DFT results

Calculations on V2MoS6 (R-3m) with r2SCAN+rVV10 (remark: the magnetic order is undecided) yield a maximum local moment m_max of 1.02 μ_B, a magnetic polarization J of 0.14 T, a Fermi-level spin polarization magnitude of 23 % and a FM stabilisation energy against the most favourable competing order of 0.0 meV per magnetic atom. Calculations on Fe3Ni17Ge4 (P-62m) with r2SCAN yield a maximum local moment m_max of 3.02 μ_B, a magnetic polarization J of 0.68 T, a Fermi-level spin polarization magnitude of 52 % and a FM stabilisation energy against the most favourable competing order of 12 meV per magnetic atom. Calculations on Sr2Co2ScN3 (P2/m) with r2SCAN yield a maximum local moment m_max of 1.34 μ_B, a magnetic polarization J of 0.00 T, a Fermi-level spin polarization magnitude of 0.00 % and a FM stabilisation energy against the most favourable competing order of -301 meV per magnetic atom. With r2SCAN+U, we obtain for PtTiF4 (P-1) (remark: the magnetic order is undecided) a maximum local moment m_max of 0.20 μ_B, a magnetic polarization J of 0.01 T, a Fermi-level spin polarization magnitude of 36 % and a FM stabilisation energy against the most favourable competing order of 0.0 meV per magnetic atom.